An O atom (bonded to 1 Ga and 2 Zn; 3.78 Å from the defect) at an O vacancy holding one H (charge +1; as H on metal; the missing O was bonded to 2 Ga and 1 Zn; nearest metals Ga at 2.0 Å, Ga at 2.0 Å, Zn at 2.9 Å, Ga at 3.2 Å and Ga at 3.3 Å) in amorphous 1:3:2 indium-gallium-zinc oxide was studied in r2SCAN (remark: such values missed their lab check; a learned potential made the glass), where its C_Q (e²qQ/h) of ¹⁷O equals 5.14 MHz and its quadrupole asymmetry parameter η equals 0.41.